DFT results

r²SCAN+rVV10 predicts that a free-standing (111) film of 5 cation layers cut from polar orthorhombic (Pca21) HfO2 (polar axis c, with 4 H2O taken up on each face and 1 × (H⁺ taken off on the positive face and H⁺ added on the negative face) per 45 Å² cell) (remark: not checked against measurements) has an average bond length d_avg in cation layer 1 counted from the face on the positive side of the polarization of 2.137 Å, an average bond length d_avg in cation layer 2 counted from the face on the positive side of the polarization of 2.130 Å, an average bond length d_avg in cation layer 3 counted from the face on the positive side of the polarization of 2.131 Å, an average bond length d_avg in cation layer 4 counted from the face on the positive side of the polarization of 2.130 Å and an average bond length d_avg in cation layer 5 counted from the face on the positive side of the polarization of 2.131 Å.
RPBE//PBE0-D3(BJ) predicts that the gas-phase reaction Zn(C2H5)(dmap) → Zn(C2H5)(CH3) + CH3N(CH3)CH2CHO (dmap: 1-dimethylamino-2-propoxide) (remark: not checked against measurements) has a heat of reaction, ΔH, at 298 K of 78.2 kJ mol⁻¹.
ωB97M-V/C-PCM//B3LYP-D4 gives Ge–Si scission by HF₂⁻(aq) in SiGe underneath its native oxide (cluster model: Ge(OSiH₃)₂(SiH₃)-SiH₃) (3 further explicit waters, etchant at 1 mol/L, associative path) (remark: this method missed its lab check; no saddle was found, so a constrained structure stands in for it) a free energy of the Ge–F bond-forming transition state TS1 relative to the isolated reactants at 25 °C of 55.9 kJ mol⁻¹, a Gibbs free energy change ΔG on going from the separated reactants to the second TS (Ge–Si scission) at 25 °C of 148.1 kJ mol⁻¹ and a relative Gibbs energy of transition state 3 (Ge-F formation and 2 H transfers, separated reactants = 0, 25 °C) of 140.9 kJ mol⁻¹.
r²SCAN+rVV10 predicts that Re5 cluster adsorbed on clean alpha-Al₂O₃(0001) (lowest heaped or upright form) has a shortest Re-Re bond length in the cluster of 2.28 Å, a distance to the nearest surface O atom of 2.10 Å, a Bader charge transfer from the cluster to the support (positive when the cluster loses electrons) of -0.02 e, a sum of the Hirshfeld spin moments of the cluster atoms of 0.8 Bohr magnetons and a cluster–support adhesion energy, E_adh (gas-phase cluster fixed in the adsorbed geometry as reference, positive for binding) of 7.42 eV.